Computed values

## zinc-blende GeSi, silicon-site chromium, an ordered alloy, charge 0, spin 1, about Td symmetry
DFT-HSE06 results
remark: may be spin-contaminated
integrated spin density summed over all Cr sites: 3.56 electrons
integrated spin density summed over all Ge sites: -1.16 electrons
integrated spin density summed over all Si sites: -0.41 electrons

## reaction Al(CH3CH(CH2)CH3)2(iPr-amd)* → Al(CH3CH(CH2)CH3)2* + iPr-amd* on Al-terminated Ni2Al3(10-11), iPr-amd: N,N'-diisopropylacetamidinate
harmonic transition-state theory on r2SCAN+rVV10//rev-vdW-DF2 results
remark: the same calculation in rev-vdW-DF2 missed its lab check on barriers; the barrier may be far too high, as the path may not begin at the reactant's lowest pose
200 °C forward rate constant, log10(k/s⁻¹): 5.7
300 °C forward rate constant, log10(k/s⁻¹): 7.2
400 °C forward rate constant, log10(k/s⁻¹): 8.2
base-10 logarithm of the per-site reverse rate constant in s⁻¹ at 300 °C and unit coverages: -2.3
base-10 logarithm of the reactive sticking coefficient at 300 °C: -0.2

## TiN(001)/HfO2(010)/TiN(001) heterostructure with HfO2 in the monoclinic phase, Ti atom (bonded to 5 N at 2.02 to 2.17 Å and 1 O at 2.18 Å; bonded to the added O; 4.2 Å into the electrode from the electrode's outer plane) at O on N's site (4.2 Å into the electrode from the electrode's outer plane) in a stack
r2SCAN ΔSCF results
remark: atoms' shifts narrowly missed their lab check; one small model of the interface; the stack has a lower, rebuilt form
Ti 2p core-level shift relative to the same atom in the defect-free structure: -0.02 eV

## the reaction Al(N(CH3)2)* → Al* + N(CH3)2* on Al/Rh-terminated RhAl(110) precovered with 4.0 Cl per nm², 1.01 nm² cell
harmonic transition-state theory on RPBE//rev-vdW-DF2 results
remark: the layer rearranges into a higher form than its reference, and a lower one may exist; an adsorbed state may be short-lived; the barrier may be too high, as the path starts above the reactants' lowest state
base-10 logarithm of the per-site reverse rate constant in s⁻¹ at 300 °C and unit coverages: 9.6